Task: estimate the HSE06 on r2SCAN geometries result for a Ga atom (bonded to 4 O; 3.60 Å from the defect) at interstitial H (charge -1; as H on metal; nearest metals In at 1.9 Å, In at 2.0 Å, Zn at 2.5 Å, In at 3.0 Å and In at 3.6 Å) in amorphous multicomponent oxide with In, Ga and Zn cations in a mole ratio of 10:1:1 (remark: such values missed their lab check; a learned potential made the glass; usually not the lowest form at this charge).
Answer: ⁷¹Ga quadrupolar coupling constant C_Q -19.6 MHz

Q: What does HSE06 on r2SCAN geometries give for a Ga atom (bonded to 4 O; 3.60 Å from the defect) at interstitial H (charge -1; as H on metal; nearest metals In at 1.7 Å, In at 3.0 Å, Ga at 3.1 Å, Ga at 3.3 Å and Ga at 3.6 Å) in amorphous multicomponent oxide with In, Ga and Zn cations in a mole ratio of 2:3:1 (remark: such values missed their lab check; a learned potential made the glass; usually not the lowest form at this charge)?
A: The ⁷¹Ga quadrupolar coupling constant C_Q is -8.2 MHz.

Q: What does LAK on r2SCAN geometries give for a Ga atom (bonded to 5 O; to 4 O without the defect; 2.50 Å from the defect) at an O vacancy (charge +2; the missing O was bonded to 3 In and 1 Ga; nearest metals In at 2.4 Å, In at 2.5 Å, In at 2.5 Å, Ga at 2.5 Å and Ga at 3.2 Å) in amorphous multicomponent oxide with In, Ga and Zn cations in a mole ratio of 1:4:1 (remark: such values missed their lab check; a learned potential made the glass; includes a lasting rearrangement of the glass)?
A: The ⁷¹Ga quadrupolar coupling constant C_Q is 25.5 MHz.

Task: estimate the LAK on r2SCAN geometries result for a Ga atom (bonded to 5 O; 3.19 Å from the defect) at an O vacancy (charge 0; the missing O was bonded to 3 Ga; nearest metals Ga at 1.4 Å, Ga at 1.5 Å, Ga at 2.8 Å, Ga at 3.2 Å and Ga at 3.3 Å) in glassy Ga₂O₃ (remark: such values missed their lab check; a learned potential made the glass; the sign means little, as η is near 1).
Answer: ⁷¹Ga quadrupolar coupling constant C_Q -14.1 MHz

Q: What does HSE06 on r2SCAN geometries give for a Ga atom (with a share of the trapped electrons; neighbours O at 1.88, 1.88 and 1.96 Å; nearest metal Zn at 2.37 Å; 1.71 Å from the defect) at an O vacancy (charge 0; the missing O was bonded to 1 Ga and 3 Zn; nearest metals Zn at 1.4 Å, Ga at 1.7 Å, Zn at 2.5 Å, Zn at 2.7 Å and Zn at 2.8 Å) in amorphous ternary oxide containing gallium and zinc in a mole ratio of 1 to 2 (remark: such values missed their lab check; a learned potential made the glass; the sign means little, as η is near 1)?
A: The ⁷¹Ga quadrupolar coupling constant C_Q is -19.6 MHz and the electric field gradient asymmetry parameter is 0.94.

Task: estimate the LAK on r2SCAN geometries result for a Ga atom (bonded to 4 O; 3.67 Å from the defect) at an O vacancy with one H 2.2 Å away (charge -1; as H on metal; the missing O was bonded to 2 Ga and 1 Zn; the metals nearest to the vacant site are Ga at 1.2 Å, Zn at 1.9 Å, Ga at 2.4 Å, Ga at 2.7 Å and Zn at 3.1 Å) in amorphous Ga-Zn oxide (Ga:Zn = 2:1) (remark: such values missed their lab check; a learned potential made the glass; metals trap two of the electrons).
Answer: ⁷¹Ga quadrupolar coupling constant C_Q 19.1 MHz

Q: What does HSE06 on r2SCAN geometries give for a Ga atom (bonded to 5 O; to 4 O without the defect; 3.58 Å from the defect) at an O vacancy (charge +2; the missing O was bonded to 3 Ga; nearest metals Ga at 2.0 Å, Ga at 2.1 Å, Ga at 2.7 Å, Ga at 2.9 Å and Ga at 3.3 Å) in amorphous ternary oxide containing gallium and zinc in a mole ratio of 5 to 1 (remark: such values missed their lab check; a learned potential made the glass; includes a lasting rearrangement of the glass)?
A: The ⁷¹Ga quadrupolar coupling constant C_Q is -13.4 MHz.

Q: What does LAK on r2SCAN geometries give for a Ga atom (bonded to 4 O; 3.88 Å from the defect) at interstitial H (charge +1; as a hydroxyl; nearest metals Ga at 2.2 Å, Zn at 2.4 Å, Zn at 2.4 Å, Zn at 2.5 Å and In at 2.7 Å) in amorphous InGaZnO₄ quenched at 3 K/ps (remark: such values missed their lab check; a learned potential made the glass)?
A: The ⁷¹Ga quadrupolar coupling constant C_Q is 11.6 MHz.